With r²SCAN, we obtain for Cu₂CdSnTe₃S(010) surface (Cm) (remark: on (010), C next to Cd and Cu, H to Cu and Te) an energy of CH4's fragments side by side in r2SCAN of 1.41 eV. Calculations on Sc₃Ge₂(100) surface (P4/mbm) with r²SCAN (remark: on (100), nearest to Sc) yield an energy of CH4's fragments side by side in r2SCAN of -1.42 eV. With r²SCAN, we obtain for Sc₂Mg₂Co(001) surface (I4/mmm) (remark: on (001), C next to Mg, H to Sc) an energy of CH4's fragments side by side in r2SCAN of 0.40 eV. With r²SCAN, we obtain for RuSi₂(110) surface (Cmce) (remark: on (110), C next to Si, H to Ru) an energy of CH4's fragments side by side in r2SCAN of 0.08 eV.